{"compound": "LaAg3O4", "space_group": "Pm-3n, no. 223", "method": "SevenNet-0 (machine-learned potential)", "atomic volume [Å³/atom]": 14.6}
{"compound": "Sr3HfFe2O9", "space_group": "P4/mmm, no. 123", "method": "r²SCAN", "atomic volume [Å³/atom]": 12.2}
{"compound": "LaCoInGaBi", "space_group": "P1", "method": "BEEF-vdW", "density of electronic states g(E) within roughly 0.4 eV on either side of the Fermi level [states/eV per atom]": 0.402}
{"compound": "PbAl2ZrO6", "space_group": "R32, no. 155", "method": "SevenNet-l3i5+D3(BJ) (machine-learned potential)", "enthalpy of formation [eV atom⁻¹]": -2.61}
{"compound": "KBiSSe", "space_group": "Cm, no. 8", "method": "PET-OMAD-S+D3(BJ) (machine-learned potential)", "Voigt–Reuss–Hill shear modulus [GPa]": 24.14, "modulus of elasticity (Hill average) [GPa]": 60.67, "maximum zone-centre vibrational frequency of the computational cell [cm⁻¹]": 231.0, "energy relative to the R3m ordering with 33% unlike pairs [meV atom⁻¹]": 4.317, "Poisson's ratio (Voigt–Reuss–Hill average)": 0.256, "polycrystalline P-wave velocity [km/s]": 3.642}
{"compound": "W5Ag3", "space_group": "C2/m, no. 12", "method": "r²SCAN", "density ρ [g cm⁻³]": 15.78, "average distance from each atom to its closest neighbor [Å]": 2.637, "unit-cell edge length a [Å]": 9.860, "lattice parameter b [Å]": 4.534, "length of lattice vector c [Å]": 6.295, "lattice parameter β (conventional cell) [degrees]": 111.6}
{"compound": "Sc8AsPBi6", "space_group": "Immm, no. 71", "system": "under biaxial strain of +1% in the (100) plane", "method": "LDA", "density of electronic states g(E) within roughly 0.4 eV on either side of the Fermi level [states/eV per atom]": 0.293}
{"compound": "MnFe3", "space_group": "Pmma", "system": "+3% uniaxial strain along [100]", "method": "MEAM (force field)", "atomic volume [Å³/atom]": 12.0}